| Compound | Space group | Case | Method | Remark | Mean phonon-defect scattering rate at 1.5 THz (mass perturbation only) [ns⁻¹] | Mean phonon-defect scattering rate at 2 THz (mass perturbation only) [ns⁻¹] | Mean phonon-defect scattering rate at 3 THz (mass perturbation only) [ns⁻¹] | Mean phonon-defect scattering rate at 4 THz (mass perturbation only) [ns⁻¹] | Mean phonon-defect scattering rate at 6 THz (mass perturbation only) [ns⁻¹] | Mean phonon-defect scattering rate at 8 THz (mass perturbation only) [ns⁻¹] |
|---|---|---|---|---|---|---|---|---|---|---|
| rutile SnO2 | P42/mnm | Al on Sn's site, charge -1, no free-carrier scattering, 1e20 defects/cm³ | HSE06 (partly with r2SCAN force constants) + T-matrix and Boltzmann transport | the same calculation in r2SCAN missed its lab check on dopants that give free carriers | 0.42 | 1.3 | 7.4 | 27 | 59 | 33 |